Calculated properties

formula  space group  case  functional  Bader charge on Pt at the saddle point [e]  m_Pt at the TS [μB]  transition-state relaxation volume [Å^3]  minimum Pt-Al distance at the transition state [Å]  minimum Pt-Rh distance at the transition state [Å]
rhodium aluminide  Pm-3m  vacancy-mediated Pt diffusion, Al-site substitutional–vacancy pair, vacancy also on the Al site  r²SCAN  -2.48  0  5.4  2.33  2.64